Calculated properties

Crystal & Space group & Method & Remark & Formation energy [eV per atom] & experiment \\
\hline
Ta$_3$Nb$_4$VC$_2$N$_6$ & Cm & r2SCAN+SOC & doubtful: it includes the strain energy of another functional's geometry & -1.07 & - \\
cubic yttrium(III) oxide & - & LDA & doubtful: it includes the strain energy of another functional's geometry & -3.99 & formation enthalpy -1905.3 kJ/mol (298 K) \\